Computed values

DFT-r2SCAN predicts that tetragonal Fe3Al5 (space group P4/mmm) has an elastic constant (C11) of 225 GPa, an elastic constant (C12) of 63.7 GPa, an elastic constant (C13) of 81.8 GPa, an elastic constant (C33) of 217 GPa, an elastic constant (C44) of 145 GPa and an elastic constant (C66) of 117 GPa.
r²SCAN+U predicts that rhombohedral BiFe2ScO6 (space group R3) has an elastic constant (C15) of -6.5 GPa.